DFT results

Within HSE06, Zr2TiPt4Si4 (Immm) is found to have a calculated band gap of 0.00 eV. Ca4Ag4BiSb3 (Pm) was studied in PBEsol, where its calculated band gap equals 0.00 eV. Within HSEsol, the (10-10) Eu2PBr surface (R-3m) (3.6 Å film) is found to have a calculated band gap of 0.00 eV. Cr12GaSn2 (I4/m) was studied in HSE06, where its calculated band gap equals 0.00 eV. Within HSE06, Ga2BN3 (Amm2) is found to have a calculated band gap of 3.70 eV. the (11-20) Ru3Ir surface (P-6m2) (8.1 Å film) was studied in r2SCAN+SOC, where its calculated band gap equals 0.00 eV. the (010) Zr2CoSi2 surface (C2/m) (7.7 Å film) was studied in HSE12s, where its calculated band gap equals 0.00 eV. Within HSE03, FeNiRh4S8 (F-43m) (remark: doubtful) is found to have a calculated band gap of 0.42 eV.